The (101) surface of Pr2O2Te (I4/mmm) (3.8 Å film) was studied in r2SCAN meta-GGA, where its ionization potential (IP) equals 3.30 eV.